DFT results

1. Bi3SbTe4Br4 (space group Cm): r2SCAN+D3(BJ) computed energy band gap 1.35 eV
2. scheelite-type YVO4 (space group I4_1/a): WC computed energy band gap 2.85 eV; vs measured: YVO4 (I41/amd): band gap = 3.7 eV (host lattice of activated phosphor)